DFT results

[PBEsol+D3(BJ)] Na3GaH6 [Fm-3m]: mean electron effective mass = 0.32 electron masses
[r2SCAN+D3(BJ)] Pd2GeO6 [C2/m, monoclinic]: mean electron effective mass = 1.00 electron masses
[HSE06] RbKScSbTe4 [P2/m, monoclinic] (remark: doubtful): mean electron effective mass = 0.21 electron masses
[OFR2] PtGaS [P2_1, monoclinic] (remark: doubtful: the gap is so narrow that the bands may be inverted): mean electron effective mass = 0.51 electron masses
[LDA] Li2Y2I5Br3 [Cm, monoclinic] (remark: doubtful): mean electron effective mass = 0.98 electron masses
[mBEEF] ZnTa2N4 [Fd-3m, cubic]: mean electron effective mass = 0.21 electron masses
[r²SCAN] K4Cu2SbBi [Amm2, orthorhombic]: mean electron effective mass = 0.31 electron masses
[HISS] Hf2TiSnS8 [C2/m], sheet, 1 layer: mean electron effective mass = 0.37 electron masses
[PBEsol] B8As3P5 [Cm]: mean electron effective mass = 0.30 electron masses
[optB88-vdW] W4S6TeSe [Pm, monoclinic] (remark: doubtful): mean electron effective mass = 0.69 electron masses
[PBEsol] BeZn3SeTe3 [Cm]: mean electron effective mass = 0.15 electron masses
[PBEsol] Sr5Nb3VO15 [P3m1, trigonal] (remark: doubtful): mean electron effective mass = 2.61 electron masses
[PBEsol] Zn3CdTa2N6 [C2, monoclinic]: mean electron effective mass = 0.45 electron masses
[PBEsol] Cs4Li4Se3S [Cm, monoclinic] (remark: doubtful: it relaxed to a cell whose proportions differ from the given one's by over 8%): mean electron effective mass = 0.33 electron masses
[optB86b-vdW] CsPbCl2Br [P4/mbm]: mean electron effective mass = 0.25 electron masses
[r2SCAN+rVV10] TiMnO4 [P2/c, monoclinic] (remark: not the ground state): mean electron effective mass = 1.01 electron masses
[PBEsol] MgZn4Se4Te [Imm2, orthorhombic]: mean electron effective mass = 0.10 electron masses
[PBEsol] Mg4Ag2InGaS8 [Amm2, orthorhombic]: mean electron effective mass = 0.21 electron masses
[PBEsol] Al5GaAsP5 [R3, rhombohedral] (remark: doubtful): mean electron effective mass = 0.32 electron masses
[mBEEF] Pd2Ge2S4TeSe [Cm, monoclinic]: mean electron effective mass = 0.42 electron masses
[rVV10] Sr2SnI6 [C2/m, monoclinic] (remark: doubtful): mean electron effective mass = 0.69 electron masses
[SCAN+rVV10] LiAl4InS4Se4 [P-42m, tetragonal]: mean electron effective mass = 0.32 electron masses
[PBEsol] Cs2LiFeCl6 [Fm-3m, cubic] (remark: not the ground state; doubtful): mean electron effective mass = 2.66 electron masses
[PBEsol] Pd2PtZn2O8 [C2/m, monoclinic]: mean electron effective mass = 1.20 electron masses
[PBEsol] BaSr3SeTe3 [Amm2, orthorhombic] (remark: doubtful): mean electron effective mass = 0.35 electron masses
[r²SCAN] Rb2SrSe2O8 [R-3m, rhombohedral]: mean electron effective mass = 0.52 electron masses
[PBEsol] Sc5CuSe6S2 [R3m, rhombohedral]: mean electron effective mass = 0.61 electron masses
[HSE06] SrFeO6I [P312, trigonal] (remark: not the ground state): mean electron effective mass = 0.97 electron masses
[PBEsol+D3(BJ)] MgHgZnCdS4 [Cm, monoclinic]: mean electron effective mass = 0.12 electron masses
[PBEsol] Cu4ZnCdSi2S4Se4 [P1, triclinic] (remark: doubtful: it relaxed to a cell whose proportions differ from the given one's by over 8%): mean electron effective mass = 0.13 electron masses
[vdW-DF3-opt2] YSc2In2N5 [I4/mmm]: mean electron effective mass = 0.34 electron masses
[r²SCAN] Cd4HgS4Se [Imm2]: mean electron effective mass = 0.11 electron masses